DFT results

According to HSE06, Ba2TiSnO6 in P4/mmm, tetragonal (+1% biaxial strain in the (001) plane) has a calculated lowest direct band-gap energy E_dir of 3.152 eV.
According to r2SCAN, α-titanium has a N(E) within ~0.2 eV of EF of 0.871 states/eV per atom and an average electron speed at the Fermi level of 3.240 10⁵ m/s.
According to LDA, AlCoPtNi in Pmmm, orthorhombic (-1% uniaxial strain along [001]) has a N(E) within ~0.2 eV of EF of 1.099 states/eV per atom, an average electron speed at the Fermi level of 2.386 10⁵ m/s, a spin polarisation in the vicinity of the Fermi level of -42.41 % and a highest spin moment of any atom of 1.075 μB.
At the HSE06+D3(BJ)-ATM level, In5AlN6 in P3m1, trigonal shows a calculated lowest direct band-gap energy E_dir of 1.044 eV.
According to PBE, ordered Sc0.5Ga0.5N in P4/mmm, tetragonal has a formation enthalpy of -1.1 eV atom⁻¹.
According to PBEsol, Sr3Ca3Au2Hg2 in Amm2, orthorhombic (+1% biaxial strain in the (001) plane) (remark: doubtful) has a N(E) within ~0.2 eV of EF of 0.566 states/eV per atom.
At the PBEsol level, zinc-blende mercuric selenide in F-43m, cubic (+1.2% biaxial strain in the (001) plane) shows an energy difference ΔE with respect to the unstrained lattice of 0.855 meV per atom and an average in-plane stress (σxx + σyy)/2 (tensile > 0) of 0.419 GPa.
At the revPBE level, Al2GaP3 in Cc, monoclinic (remark: doubtful: it includes the strain energy of another functional's geometry) shows a formation enthalpy of -0.6 eV atom⁻¹.